Relaxed structures from a DFT study of ZnEt2 adsorbed on Pt(111), with a quarter layer of O in fcc hollows (2×2)

They can include metastable forms and reference structures, such as a clean host or a free molecule. Learned potentials proposed many of the starting structures, and made any amorphous part.

A slab (C4H10O4Pt64Zn), relaxed in rev-vdW-DF2 with the first 32 atoms held:
83
Lattice="11.1835 0 0 -5.5917 9.6852 0 0 0 32.2336" pbc="T T F"
Pt 0 1.615 5.037
Pt 2.796 1.615 5.037
Pt 5.591 1.615 5.037
Pt 8.388 1.615 5.037
Pt -1.398 4.035 5.037
Pt 1.398 4.035 5.037
Pt 4.193 4.035 5.037
Pt 6.99 4.035 5.037
Pt -2.796 6.457 5.037
Pt 0 6.457 5.037
Pt 2.796 6.457 5.037
Pt 5.592 6.457 5.037
Pt -4.193 8.878 5.037
Pt -1.398 8.878 5.037
Pt 1.398 8.878 5.037
Pt 4.193 8.878 5.037
Pt 1.398 0.807 7.319
Pt 4.193 0.807 7.319
Pt 6.99 0.807 7.319
Pt 9.786 0.807 7.319
Pt 0 3.228 7.319
Pt 2.796 3.228 7.319
Pt 5.592 3.228 7.319
Pt 8.388 3.228 7.319
Pt -1.398 5.65 7.319
Pt 1.398 5.65 7.319
Pt 4.193 5.65 7.319
Pt 6.99 5.65 7.319
Pt -2.796 8.07 7.319
Pt 0 8.07 7.319
Pt 2.796 8.07 7.319
Pt 5.592 8.07 7.319
Pt -1.359 2.403 9.571
Pt 1.441 2.375 9.646
Pt 4.228 2.404 9.566
Pt -2.763 4.828 9.582
Pt 0.039 4.828 9.568
Pt 2.821 4.843 9.595
Pt 5.628 4.822 9.567
Pt -4.155 7.24 9.566
Pt 1.44 7.239 9.589
Pt -1.384 7.26 9.649
Pt -5.557 9.669 9.569
Pt -2.749 9.67 9.573
Pt 0.031 9.669 9.576
Pt 2.832 9.67 9.566
Pt 7.028 2.404 9.682
Pt 4.238 7.244 9.696
Pt -1.321 4.021 11.845
Pt 4.228 4.014 11.825
Pt 1.445 8.838 11.827
Pt -4.126 8.859 11.816
Pt 0.121 1.65 11.945
Pt 2.789 1.636 11.925
Pt 5.691 1.624 11.942
Pt 8.395 1.621 11.928
Pt 1.442 4.036 11.912
Pt 7.041 3.955 11.947
Pt 0.065 6.415 11.913
Pt -2.668 6.466 11.948
Pt 5.61 6.461 11.901
Pt -1.341 8.773 11.943
Pt 4.258 8.802 11.902
Pt 2.834 6.428 12.016
O 4.25 0.78 13.085
O 9.854 0.783 13.085
O 7.053 5.622 13.098
O 2.699 6.202 14.096
Zn 0.915 5.3 14.175
H 1.81 8.827 14.178
H -1.867 3.82 14.508
H 4.043 7.693 14.603
C 3.095 7.267 14.974
H -0.645 2.676 15.094
C 2.046 8.346 15.152
C -1.196 3.591 15.355
H 1.108 7.94 15.563
C -0.268 4.758 15.666
H 2.414 9.136 15.824
H -0.833 5.673 15.908
H 3.309 6.777 15.943
H -1.843 3.354 16.218
H 0.404 4.538 16.511

A slab (C4H10O4Pt64Zn), relaxed in vdW-DF2 with the first 32 atoms held:
83
Lattice="11.6431 0 0 -5.8215 10.0832 0 0 0 33.5584" pbc="T T F"
Pt 0 1.681 5.244
Pt 2.911 1.681 5.244
Pt 5.821 1.681 5.244
Pt 8.732 1.681 5.244
Pt -1.456 4.201 5.244
Pt 1.456 4.201 5.244
Pt 4.366 4.201 5.244
Pt 7.277 4.201 5.244
Pt -2.911 6.722 5.244
Pt 0 6.722 5.244
Pt 2.911 6.722 5.244
Pt 5.821 6.722 5.244
Pt -4.366 9.243 5.244
Pt -1.456 9.243 5.244
Pt 1.456 9.243 5.244
Pt 4.366 9.243 5.244
Pt 1.456 0.84 7.62
Pt 4.366 0.84 7.62
Pt 7.277 0.84 7.62
Pt 10.188 0.84 7.62
Pt 0 3.361 7.62
Pt 2.911 3.361 7.62
Pt 5.821 3.361 7.62
Pt 8.732 3.361 7.62
Pt -1.456 5.882 7.62
Pt 1.456 5.882 7.62
Pt 4.366 5.882 7.62
Pt 7.277 5.882 7.62
Pt -2.911 8.402 7.62
Pt 0 8.402 7.62
Pt 2.911 8.402 7.62
Pt 5.821 8.402 7.62
Pt -1.408 2.492 9.964
Pt 1.512 2.475 10.041
Pt 4.411 2.496 9.96
Pt -2.876 5.027 9.975
Pt 0.047 5.026 9.954
Pt 2.945 5.042 9.988
Pt 5.871 5.018 9.959
Pt -4.317 7.537 9.955
Pt 1.508 7.535 9.979
Pt -1.426 7.554 10.049
Pt -5.777 10.067 9.961
Pt -2.849 10.069 9.964
Pt 0.036 10.069 9.972
Pt 2.958 10.07 9.957
Pt 7.328 2.501 10.075
Pt 4.414 7.533 10.106
Pt -1.369 4.18 12.31
Pt 4.421 4.173 12.299
Pt -4.262 9.232 12.291
Pt 1.517 9.198 12.298
Pt 1.512 4.212 12.422
Pt 0.093 6.664 12.432
Pt 5.84 6.748 12.399
Pt 4.462 9.136 12.402
Pt 2.884 1.731 12.453
Pt 5.979 1.705 12.473
Pt 8.72 1.699 12.465
Pt 0.176 1.758 12.482
Pt 7.345 4.074 12.488
Pt -2.715 6.739 12.477
Pt 2.965 6.695 12.525
Pt -1.371 9.086 12.473
O 4.44 0.812 13.512
O 10.281 0.815 13.516
O 7.359 5.855 13.53
O 2.783 6.435 14.664
Zn 0.989 5.492 14.811
H 2.041 9.12 14.943
H -1.882 4.072 15.236
H 4.215 7.838 15.218
C 3.27 7.446 15.601
H -0.676 2.857 15.666
C 2.273 8.575 15.865
C -1.175 3.765 16.013
C -0.179 4.884 16.344
H 1.338 8.19 16.281
H 3.483 6.898 16.526
H 2.698 9.288 16.577
H -0.686 5.796 16.668
H -1.764 3.5 16.899
H 0.525 4.586 17.126
